At the r²SCAN level, Sn on Ga's site with added H near the interface of amorphous SiO2 on amorphous InGaZnO4 (model 2) (6.3 Å into the amorphous InGaZnO4 from interface 1) (remark: one site in one model; shallow levels aren't counted) shows an equilibrium charge state over the entire bandgap of amorphous InGaZnO4 of 2 e. At the TASK level, a near-interface oxygen vacancy in the a-HfO2/a-InGaZnO4 stack with 2 Y substituted for 2 Hf next to the vacancy (0.0 Å into the amorphous HfO2 from interface 1) (remark: one site in one model; shallow levels aren't counted; a nearby site is lower; a lower state of another sort isn't counted; includes a wider rearrangement of the stack) shows an equilibrium charge state over the entire bandgap of amorphous InGaZnO4 of 0.00 e. At the HISS level, V_O–2F complex near the interface of a-Al2O3 on a-InGaZnO4 (1.5 Å into the amorphous InGaZnO4 from interface 1) (remark: one site in one model; shallow levels aren't counted) shows an equilibrium charge state over the entire bandgap of amorphous InGaZnO4 of 0.00 e.